First-principles data

Compound & Space group & Functional & Result \\
\hline
ScCrF5 & #15 & r²SCAN+U+rVV10 & atomic volume 15 Å³ per atom \\
Y3Mg13 & #229 & GGA-PBE & bulk elastic modulus 38 GPa \\
alpha-BaCu2Se2 & - & r²SCAN & ΔE_f -1.1 eV per atom \\
Th3UO8 & #65 & r²SCAN & calculated smallest direct band-gap energy E_g,dir 0.47 eV \\